DFT results

| Compound | Space group | Method | Remark | Incompressibility [GPa] |
|---|---|---|---|---|
| Bi2TeSe2 | Cm | r2SCAN+D3(BJ) | - | 30 |
| tetragonal Ba2Au | I4/mcm, tetragonal | DFT-PBEsol | - | 23 |
| La2Cu6P3 | P-62m | DFT-PBEsol | - | 119 |
| monoclinic Nb4Cr2RuPd | Pm, monoclinic | PET-OMat-S (machine-learned potential) | - | 202 |
| trigonal Fe2Co | P-3m1, trigonal | PET-OMat-S (machine-learned potential) | - | 172 |
| In5Ge | Cmmm | MACE-MPA-0 (machine-learned potential) | - | 35 |
| orthorhombic Cs3K2RbS6 | Imm2, orthorhombic | MACE-MPA-0 (machine-learned potential) | doubtful: it relaxed to a cell whose proportions differ from the given one's by over 8% | 15 |
| trigonal ordered Hf1.5Zr0.5Al | P-3m1, trigonal | PET-OMAD-S (machine-learned potential) | - | 108 |
| monoclinic HfZrNb2Se6Te2 | Pm, monoclinic | rVV10 | - | 38 |
| monoclinic Ga4AlBAs4Sb2 | Cm, monoclinic | SevenNet-0+D3(BJ) (machine-learned potential) | - | 68 |
| CaLa4Zn5 | P4/mmm | MACE-MPA-0 (machine-learned potential) | - | 39 |
| triclinic Ca2MoN3 | P-1, triclinic | MACE-MPA-0+D3(BJ) (machine-learned potential) | - | 85 |
| orthorhombic Ta6CN5 | Amm2, orthorhombic | PET-MAD-S 1.6 (machine-learned potential) | - | 272 |
| tetragonal Ca4Mg | I4/m, tetragonal | DFT-PBEsol | - | 20 |
| tetragonal Zr2MnCu | P4/mmm, tetragonal | PET-OMat-S (machine-learned potential) | - | 126 |
| monoclinic Ca2SnSiO6 | C2/m, monoclinic | B3LYP | - | 162 |
| LaCuRhGe2 | I-4m2 | DFT-PBEsol | - | 118 |
| orthorhombic CdHg3SSe3 | Amm2, orthorhombic | Stillinger-Weber (force field) | - | 55 |
| monoclinic PtSnS4 | C2/m, monoclinic | r2SCAN+D3(BJ) | - | 46 |
| monoclinic Zn2Si2As3P | C2, monoclinic | PET-OMAD-S (machine-learned potential) | - | 76 |
| cubic VMo | Pm-3m, cubic | PET-MAD-S 1.6 (machine-learned potential) | - | 170 |
| monoclinic InAl2P3 | Cc, monoclinic | PET-OMAD-S (machine-learned potential) | - | 76 |
| triclinic ordered In0.5Ga0.5Se | P-1, triclinic | DFT-r2SCAN | - | 18 |
| cubic HfTa | Pm-3m, cubic | optB88-vdW | - | 145 |
| monoclinic LiSbO2 | P2_1/m, monoclinic | SOGGA | - | 23 |
| Nb6Mn5Ru | Immm | DFT-r2SCAN | - | 235 |
| monoclinic Hf2Pt3S7Se3 | Cm, monoclinic | PET-OMat-S+D3(BJ) (machine-learned potential) | - | 40 |
| orthorhombic TaPt2Ni | Pmmn, orthorhombic | EAM (force field) | - | 204 |
| monoclinic Hf2TiN2 | C2/m, monoclinic | PET-MAD-S 1.6 (machine-learned potential) | - | 193 |
| tetragonal ordered Ta1.75Nb0.25Au | I4mm, tetragonal | PET-MAD-S 1.6 (machine-learned potential) | - | 167 |
| hexagonal BaRh3Ge2 | P6/mmm, hexagonal | PET-OMAD-S (machine-learned potential) | - | 132 |
| trigonal CsGeSbBr6 | P312, trigonal | PET-MAD-S 1.6 (machine-learned potential) | - | 16 |